Computed values

Calculations on rhombohedral ordered ZnSe0.5Te0.5 (R3m) (under uniaxial strain of -1% in the [0001] direction) with DFT (PBEsol) yield an a-axis lattice constant of 4.155 angstrom, a lattice parameter c of 20.09 angstrom, a density of 5.596 g/cm^3, an average nearest-neighbour interatomic distance of 2.484 angstrom, a shortest bond length from Se to its first coordination sphere of 2.428 angstrom and a longest Se–X distance (X = first-shell neighbor) of 2.501 angstrom.
With rev-vdW-DF2, we obtain for Hf2Si4C5 (R-3m) (remark: doubtful: it includes the strain energy of another functional's geometry) an E_form of -0.24 eV/atom.